stibnite Sb2S3 (space group Pnma), interstitial Ru / r²SCAN+rVV10 / distance from the Ru atom to its nearest neighbour, S (charge +6) 2.18 Å / distance from the Ru atom to its nearest neighbour, S (charge +3) 2.44 Å / distance from the Ru atom to its nearest neighbour, S (charge +2) 2.44 Å / distance from the Ru atom to its nearest neighbour, S (charge -2) 2.32 Å / distance from the Ru atom to its nearest neighbour, S (charge -4) 2.26 Å